Simulation summary

| Compound | Symmetry | Method | Refractive index anisotropy (Δn) | Refractive index | experiment |
|---|---|---|---|---|---|
| Sr2Ti6O11N2 | C2/m, no. 12 | r²SCANh, of the electrons alone, at long wavelengths | 0.322 | 2.286 | - |
| GaGeO3 | P-31m, no. 162 | HSE06, of the electrons alone, at long wavelengths | 0.068 | 1.879 | - |
| orthorhombic mercuric oxide | - | r²SCANh, of the electrons alone, at long wavelengths | 0.447 | 2.240 | size of the birefringence = 0.28 (montroydite, at 671 nm, greatest minus least index, Li light), refractive index = 2.37 (yellow) |
| Mg2HgSe3 | Cc, no. 9 | HSEsol, of the electrons alone, at long wavelengths | 0.032 | 2.333 | - |
| K3SbO4 | P2/c | r²SCANh, of the electrons alone, at long wavelengths | 0.075 | 1.708 | - |
| Bi2Te2O7 | C2/m | HSE06, of the electrons alone, at long wavelengths | 0.362 | 2.042 | - |
| sodium ozonide | Imm2, no. 44 | HSE06, on the structure from r²SCAN+U, of the electrons alone, at long wavelengths | 0.416 | 1.522 | - |
| Ti2Si2O7 | C2/m | HSE06, on the structure from r²SCAN, of the electrons alone, at long wavelengths | 0.073 | 1.842 | - |